Simulation summary

alpha-alumina, La–Zr complex (LaAl–ZrAl), charge 0, spin 1/2, about C3 symmetry, nucleus: O with 4 Al at 1.85 to 1.99 Å, 3.47 Å from the atom with the most spin, mean of 3 alike
functional: r²SCAN on HSE06 geometries
¹⁷O C_Q: 2.13 MHz
N↑ − N↓ in the atom's Voronoi cell: 0.006 electrons

m-hafnium oxide, Sr–W complex (SrHf–WHf), charge -2, spin 1, about C1 symmetry, nucleus: O with 1 W at 1.97 Å, 1 Hf at 2.00 Å and 1 Sr at 2.43 Å, 1.97 Å from the atom with the most spin
functional: r²SCAN on HSE06 geometries
¹⁷O C_Q: -2.83 MHz
N↑ − N↓ in the atom's Voronoi cell: 0.071 electrons